| Crystal | Case | Method | Remark | Lower bound on log10 of the ratio of uptake rates, W(110) to SiO2, at 350 °C | Upper bound of log_10(r_W(110)/r_SiO2), r = uptake rate, at 350 °C |
|---|---|---|---|---|---|
| bare tungsten(110) versus amorphous SiO2, OH coverage 4.1 nm⁻² | initial uptake of (tert-butylimido)tris(dimethylamido)tantalum after the inhibitor aniline (100 Pa; a layer with a one-molecule gap in each cell wherever it stays), under 10 Pa of precursor | transition-state theory on r2SCAN+rVV10 (no better than guessing on published processes) | this method missed its lab check on sticking probabilities; first steps on ideal surfaces, not a film's selectivity; one patch of a glass that a learned potential made; the limits are for a further step that takes 1 s or no time; the slab has a lower form; this approach missed its lab check on selectivity; uptake on W(110) may be too high | -3.6 | 0.1 |